Calculated properties

| Compound | Case | Method | Remark | Al 2p3/2 CLS relative to the substrate component [eV] |
|---|---|---|---|---|
| amorphous Al2O3 with 7.2 F atoms/nm² | surface Al atom (bonded to F and 4 O, and to N of the adsorbate; 1.7 Å below the adsorbate-free surface's top heavy atom) beside intact adsorbed N2H4, at a coverage of 0.90/nm² | PBEsol ΔSCF on r2SCAN+rVV10 geometries | its lab check passed, but had no case like this; one small patch, and a learned potential made the glass; the surface is metastable, as it has a lower form | 0.45 |